Simulation summary

hexagonal TlCdCe (P6_3/mmc, hexagonal) / DFT-r2SCAN / elastic modulus c11 119 GPa / elastic modulus c12 31.3 GPa / elastic modulus c13 34.1 GPa / elastic modulus c33 60.7 GPa / elastic modulus c44 36.6 GPa
orthorhombic Pt2CaBa2 (Immm, orthorhombic) / DFT-r2SCAN (remark: elastically unstable) / elastic modulus c44 -1.5 GPa / elastic modulus c55 23.3 GPa / elastic modulus c66 20.3 GPa
triclinic CrAgF6 (P-1, triclinic) / r2SCAN+U+rVV10 / elastic modulus c24 7.7 GPa / elastic modulus c25 -13.4 GPa / elastic modulus c26 -1.4 GPa / elastic modulus c34 -12.4 GPa / elastic modulus c35 7.9 GPa / elastic modulus c36 -2.3 GPa
orthorhombic SnPd3Mg2 (Cmmm, orthorhombic) / DFT-r2SCAN / elastic modulus c44 66.7 GPa / elastic modulus c55 59.2 GPa / elastic modulus c66 22.3 GPa
monoclinic Na6H5F (C2/m, monoclinic) / DFT-r2SCAN / elastic modulus c46 -1.6 GPa
trigonal Ru3P2 (P-3m1, trigonal) / DFT-r2SCAN / elastic modulus c11 384 GPa / elastic modulus c12 221 GPa / elastic modulus c13 164 GPa / elastic modulus c33 302 GPa / elastic modulus c44 149 GPa / elastic modulus c14 -53.2 GPa
monoclinic Sn2MgF6 (P2_1/c, monoclinic) / DFT-r2SCAN / elastic modulus c44 12.1 GPa / elastic modulus c55 8.4 GPa / elastic modulus c66 7.3 GPa / elastic modulus c15 2.2 GPa / elastic modulus c25 -0.2 GPa / elastic modulus c35 3.2 GPa
monoclinic Zn4Cu2Ni3 (C2/m, monoclinic) / DFT-r2SCAN / elastic modulus c11 237 GPa / elastic modulus c12 144 GPa / elastic modulus c13 91.6 GPa / elastic modulus c22 208 GPa / elastic modulus c23 126 GPa / elastic modulus c33 258 GPa
Ir5Zn2GaB2 (P4/mbm) / DFT-r2SCAN / elastic modulus c11 383 GPa / elastic modulus c12 199 GPa / elastic modulus c13 162 GPa / elastic modulus c33 503 GPa / elastic modulus c44 94.6 GPa / elastic modulus c66 107 GPa
monoclinic NaAuS2O8 (P2_1/c, monoclinic) / DFT-r2SCAN / elastic modulus c11 82.4 GPa / elastic modulus c12 21.4 GPa / elastic modulus c13 10.8 GPa / elastic modulus c22 26.4 GPa / elastic modulus c23 21.7 GPa / elastic modulus c33 46.7 GPa
monoclinic TaCr2Se6 (C2/m, monoclinic) / r2SCAN+rVV10 / elastic modulus c44 25.6 GPa / elastic modulus c55 23.6 GPa / elastic modulus c66 19.7 GPa / elastic modulus c15 11.0 GPa / elastic modulus c25 0.8 GPa / elastic modulus c35 19.9 GPa
FePt2Cu (P4/mmm) / DFT-r2SCAN / elastic modulus c11 310 GPa / elastic modulus c12 169 GPa / elastic modulus c13 187 GPa / elastic modulus c33 280 GPa / elastic modulus c44 115 GPa / elastic modulus c66 115 GPa